Calculated properties

| crystal | space group | functional | calculated density [g/cc] | average nearest-neighbour interatomic distance [angstrom] | lattice parameter a [angstrom] | unit-cell parameter b [angstrom] | cell length c [angstrom] | lattice angle β of the conventional cell [°] |
|---|---|---|---|---|---|---|---|---|
| As4Ga3In3N2 | Pm | GGA-PBEsol | 5.912 | 2.246 | 6.774 | 3.859 | 9.470 | 91.15 |